DFT results

RbBaPaSe₄ [I4mm] was studied in r²SCAN+SOC, where its valence spin splitting equals 0.00 meV, its valence spin splitting coefficient α equals 0.05 eV Å and its conduction spin splitting equals 0.00 meV. Ge₃N₄ [P31c] was studied in r²SCAN+SOC, where its valence spin splitting equals 0.00 meV and its conduction spin splitting equals 0.00 meV. K₆PbO₅ [I4mm] was studied in r²SCAN+SOC, where its valence spin splitting equals 0.00 meV and its conduction spin splitting equals 0.00 meV. In₂GeTe₄ [I4̄] was studied in r²SCAN+SOC, where its valence spin splitting equals 93 meV, its conduction spin splitting equals 5 meV and its conduction spin splitting coefficient α equals 0.24 eV Å. Within r²SCAN+SOC, Zn4TeSe3 [R3m] is found to have a valence spin splitting of 0.00 meV, a conduction spin splitting of 0.00 meV and a conduction spin splitting coefficient α of 0.08 eV Å. La3AuS6 [P-1] was studied in r²SCAN+SOC, where its valence spin splitting equals 0.00 meV, its valence spin splitting coefficient α equals 0.00 eV Å, its conduction spin splitting equals 0.00 meV and its conduction spin splitting coefficient α equals 0.00 eV Å. Within r²SCAN+SOC, Tl₃(HSeO₄)(SeO₄) [Cm] is found to have a valence spin splitting of 0.00 meV and a conduction spin splitting of 43 meV. C₁₀H₁₄N₂O₈P₂Zn₂ [P2₁/c] was studied in r²SCAN+SOC, where its valence spin splitting equals 0.00 meV, its valence spin splitting coefficient α equals 0.00 eV Å, its conduction spin splitting equals 0.00 meV and its conduction spin splitting coefficient α equals 0.00 eV Å. Within r²SCAN+SOC, BaSnN₂ [I4̄2d] is found to have a valence spin splitting of 7 meV and a conduction spin splitting of 0.00 meV. IrPTe [Pmn2₁] was studied in r²SCAN+SOC, where its valence spin splitting equals 92 meV, its conduction spin splitting equals 0.00 meV and its conduction spin splitting coefficient α equals 0.20 eV Å. Within r²SCAN+SOC, Re₄O₉Cl₈ [P1̄] is found to have a valence spin splitting of 0.00 meV, a valence spin splitting coefficient α of 0.00 eV Å, a conduction spin splitting of 0.00 meV and a conduction spin splitting coefficient α of 0.00 eV Å. CaHfBr₆ [P3̄1m] was studied in r²SCAN+SOC, where its valence spin splitting equals 0.00 meV, its valence spin splitting coefficient α equals 0.00 eV Å, its conduction spin splitting equals 0.00 meV and its conduction spin splitting coefficient α equals 0.00 eV Å.